First-principles data

At the RPBE on r²SCAN+rVV10 geometries level, a HfO$_{2}$(001) thin-film capacitor (polar Pca21 phase, SrO-terminated SrVO$_{3}$(001) electrodes, short-circuited) (8 cation planes thick, cubic perovskite SrVO3 strained to fit the film, abrupt single-domain model, polarization counted from cubic fluorite) (remark: the same calculation in r2SCAN+rVV10 missed its lab check; the electrode is strained by up to 7.2%; sensitive to spin; includes any change in the interface's bonding) shows a change in the electron barrier on polarization switching (pointing away from the electrode minus toward it) of -0.53 eV.